Computed values

| Crystal | Symmetry | System | Theory | Remark | Result |
|---|---|---|---|---|---|
| Pb3ZnZr5 | P63/mcm, hexagonal | - | PET-MAD-S 1.6 (machine-learned potential) | - | volume 22 Å³ per atom |
| Sc8Ag4ZnCd3 | Fmm2 | - | PET-OMat-S (machine-learned potential) | - | shear modulus (Hill average) 31.08 GPa; Young's modulus (Hill average) 81.51 GPa; highest zone-centre vibration of the computed cell 215.5 cm⁻¹; energy of mixing from Sc2AgZn and Sc2AgCd in the Pmma structure 6.313 meV/atom; Poisson's ratio (Hill average) 0.311; longitudinal speed of sound in a polycrystal 4.373 km/s |
| Ni8Co4Y | C2/m, monoclinic | neutral nickel vacancy defect (10-fold site), 26-atom simulation cell | HISS | - | density of states within about 0.4 eV of the Fermi level 0.257 states/eV per atom; spin polarisation near the Fermi level -11.61 %; net spin moment of the cell 25.16 μB; largest spin moment on one atom 2.126 μB |
| FeBi2F8 | C2/m | (010) surface, 11.0 Å film | PBEsol | - | net moment 0.4 μB per atom |
| Zn3Au9La | P-1, triclinic | neutral gold vacancy defect (12-fold site), 26-atom simulation cell, with respect to the elemental phases | SOGGA | doubtful: it includes the strain energy of another functional's geometry | defect formation energy 1.2 eV |
| MgPb2Se3 | P-3m1 | Bi substituting for Se (next to 6 Pb), 1 in 12 | HSE06 | - | computed widest gap near the Fermi level 0.538 eV; computed gap between filled and empty levels 0.000 eV |
| tricalcium dinitride | P-3m1, trigonal | - | r2SCAN+rVV10 | - | volume 17 Å³ per atom |
| NiTi2B2 | P4/mbm, tetragonal | nickel-site iron, 1 out of 8 | HSE06 | - | density of states within about 0.4 eV of the Fermi level 0.340 states/eV per atom |
| pyrochlore lanthanum stannate | - | lanthanum-site tantalum, 1 out of 8 | r²SCAN | doubtful: the result may have an error that comes from the set-up or the analysis | mean distance from the doped site to its 8 nearest neighbours 2.497 Å |
| A15 W3Si | Pm-3n, cubic | neutral hydrogen at an interstitial site, Si-rich case, periodic cell with 32 atoms | r2SCAN+D3(BJ)+SOC | - | defect formation energy 1.4 eV |
| Al3Au2IrHf3 | P31m, trigonal | neutral iridium antisite on the aluminum site, 27-atom simulation cell, with respect to the elemental phases | MACE-MPA-0 (machine-learned potential) | - | defect formation energy 0.6 eV |
| CuNiLaSi2 | P4/nmm, tetragonal | - | r2SCAN+rVV10 | - | volume 16 Å³ per atom |